Simulation summary

Task: estimate the scalar-relativistic r²SCAN result for the isolated neutral Ne–Al diatomic system (in the lowest electronic state located) (remark: the basis may hold a barely bound electron too tightly).
Answer: energy spacing of the two most stable electronic configurations identified at an interatomic distance of 0.125 Å 0.42 eV

Task: estimate the r²SCAN+rVV10 result for a N3≡Ga• dangling bond near the SiO<sub>2</sub>/Al<sub>0.25</sub>Ga<sub>0.75</sub>N polar-face interfaces (0.6 Å into the Al0.25Ga0.75N from interface 1, the metal face, (0001), of Al0.25Ga0.75N against SiO2, total charge 0, reaction: Ga• + HCl → Ga-Cl + H) (remark: one path at one site in one model; the released atom ends up bonded, not free; an end point may not be fully relaxed; may include a change elsewhere in the stack; more than one step, with one saddle converged; not checked against measurements).
Answer: reverse activation energy 0.88 eV